Simulation summary

Formula, Symmetry, System, Functional, Remark, Result
low-cristobalite SiO2(101) carrying 4.9 single (Q³) SiOH groups per 100 Å², -, "reaction La-O-H* + TiCl4 → La-O-TiCl3* + HCl (next cycle's ligand exchange; following O-H* + LaCp3 → O-La(C5H5)2* + CpH and then O-La(C5H5)2* + H2O → O-La(C5H5)(OH)* + CpH and then O-La(C5H5)(OH)* + H2O → O-La(OH)2* + CpH; the grafted La is bonded to two O and two OH of the surface), computational cell spanning 1.63 nm^2", transition-state theory on r2SCAN+rVV10, this method missed its lab check on barriers; a lower path may exist; the products lie above the transition state; the starting surface has a lower form, "log10 k for the surface reaction of the adsorbed reactant (k in s⁻¹, 100 °C) 4.6; log10 k for the surface reaction of the adsorbed reactant (k in s⁻¹, 200 °C) 6.4; log10 k for the surface reaction of the adsorbed reactant (k in s⁻¹, 300 °C) 7.6; log10 k for the surface reaction of the adsorbed reactant (k in s⁻¹, 400 °C) 8.4"
monoclinic ZrO2, P21/c, "Se on O's site, on the O site with 4 Zr neighbours at a mean 2.21 Å, net spin 0 μB at charge +4 and 1 μB at charge +3, in a metastable form at charge +3", HSE06 hybrid DFT, it has rearranged away from the named sites; one charge is never the lowest (negative U); such energies were too low in their lab check, "vertical luminescence energy for conduction-band electron capture, initial defect charge +4 0.64 eV; vertical photoionisation energy for electron release from charge state +3 4.61 eV"
copper interstitial near the heterointerface of an amorphous SiO2 film on amorphous InGaZnO4, -, "amorphous InGaZnO4 layer, 0.2 Å away from interface 2, bonded to 4 oxygen atom(s) when the charge is +3 and 2 when it is +1", HSE06 hybrid DFT, one site in one model; shallow levels aren't counted, energetically favored charge state with the Fermi level at the top of the valence band of amorphous InGaZnO4 2 e; stable charge q with the Fermi energy at the amorphous InGaZnO4 conduction-band edge 1 e
aqueous-phase scission of the germanium–oxygen bond in Ge(OH)3-OGe(OH)3 (a molecular model for GeO2) by the OH⁻ ion, -, "microsolvated by 4 extra waters, 1 mol/L etchant, associative route", ωB97M-V/SMD//B3LYP-D4, this method missed its lab check; the change with temperature is unreliable, "free energy of activation ΔG_act (80 °C, max. rise from reactants or any prior minimum) 36.3 kJ mol⁻¹; per-bond log10 TST rate (rate in s⁻¹) for 1 M etchant at T = 80 °C 7.5"
reaction Ir(hfac)(CO)2(g) + 15/2 N2O(g) → Ir(s) + 5/2 CF2O(g) + 9/2 CO2(g) + 15/2 N2(g) + HF(g), -, hfac: hexafluoroacetylacetonate, ωB97M(2) with measured sublimation enthalpies, the same calculation in ωB97M-V missed its lab check, enthalpy of reaction at 298 K -23.17 eV
Al(CH3CH(CH2)CH3)2(acac) on Al/Ru-terminated RuAl(110), -, acac: acetylacetonate, rev-vdW-DF2, -, adsorption-induced change in zero-point energy -0.14 eV; sum of net atomic Bader charges over the adsorbate -1.25 e; work function shift on adsorption at 1 adsorbate per 1.77 nm² -0.65 eV; highest-frequency harmonic mode of the adsorbate 3048 cm^-1
a-InGaO (In:Ga = 1:5), -, "O atom (bonded to 3 Ga at 1.81 to 1.89 Å), melt-quench model no. 8, without defects", r2SCAN meta-GGA, such values missed their lab check; a learned potential made the glass, nuclear quadrupole coupling constant C_Q of ¹⁷O 4.86 MHz; electric field gradient asymmetry parameter 0.52
gaseous RhCp(NH3), -, name: ammine(cyclopentadienyl)rhodium, binary-encounter-Bethe (BEB) theory on G0W0 levels//ωB97X-D3(BJ), not checked against measurements, ionization rate constant Kiz for Maxwellian electrons at Te = 2 eV 3.3e-15 m³/s; ionization rate constant Kiz for Maxwellian electrons at Te = 3 eV 1.5e-14 m³/s; ionization rate constant Kiz for Maxwellian electrons at Te = 5 eV 6.1e-14 m³/s; ionization rate constant Kiz for Maxwellian electrons at Te = 10 eV 2.3e-13 m³/s
HfO2 (hafnium oxide), -, "primary Hf recoil, monoclinic baddeleyite, a < b < c, β = 99°, bonded to 7 O, 192-atom supercell at 0 K, recoil along [-0.66 0.46 -1], 10° from pointing at a bonded neighbour, impact parameter 0.4 Å to the O atom 2.2 Å ahead", r2SCAN molecular dynamics, not checked against measurements, stored defect energy after relaxation (61.6 eV PKA) 12.94 eV
α-Al2O3, R-3c, "Ca on Al's site next to Zr on Al's site, charge +1, spin 1/2, about C1 symmetry", HSE06 hybrid DFT, -, net unpaired spin on all aluminum atoms combined -0.02 electrons; net unpaired spin on all calcium atoms combined 0.02 electrons; net unpaired spin on all oxygen atoms combined 1.00 electrons; net unpaired spin on all zirconium atoms combined 0.00 electrons
"bare cubic TaN(100), distorted", -, "reaction BH3 → BH2* + H* (dissociative adsorption), 1.54 nm² simulation cell", rev-vdW-DF2//r2SCAN+rVV10, r2SCAN+rVV10 missed its lab check on barriers; its electronic state is in doubt; the ideal slab's distortion is peculiar to this cell, activation energy with respect to the adsorbed reactant 0.84 eV; apparent activation energy (TS relative to the separated reactants) -1.76 eV
volume diffusion of aluminum in molybdenum, -, -, DFT (PBEsol), the same calculation in r2SCAN missed its lab check, activation energy for diffusion (including any defect formation energy) 4.27 eV
NiAl intermetallic, "Pm-3m, No. 221", "vacancy-mediated calcium diffusion, occupying the Al lattice site, associated with a missing Al atom", r2SCAN meta-GGA, not checked against measurements; activation energies built on it missed their lab check, "Em (3D) 2.48 eV; highest saddle-point energy for solute jumps, relative to the most stable solute–vacancy pair 2.48 eV"
wurtzite GaN co-doped with Mg (12.5% of cation sites) and Sn (12.5% of cation sites), -, "unstressed, one Ga36Mg6Sn6N48 SQS, uniform polarity inversion across the flat-layer hexagonal state", DFT (PBEsol), the same calculation in r2SCAN+rVV10 missed its lab check; real films switch at far lower fields, "ideal coercive field from the steepest point of the switching energy profile, forward 31.7 MV/cm; theoretical intrinsic coercivity from the steepest slope of the polarization-reversal path, backward 31.7 MV/cm"
the reactant complex of the gas-phase oxidative addition Ir(acac)(CO) + GeH4 → IrH(GeH3)(acac)(CO), -, singlet; acac: acetylacetonate, PBE0-D3(BJ)//ωB97X-D3(BJ), not checked against measurements, enthalpy relative to the separated reactants at 298 K -10.1 kJ mol⁻¹
β-Si3N4, -, "C(N)–C(Si) center, charge-state-specific ground-state geometry", HSE06 hybrid DFT, it may have changed its form; not checked against measurements, "strain-induced shift in formation energy under +2% in-plane biaxial strain on (001), q = -3, EF = E_VBM -384 meV"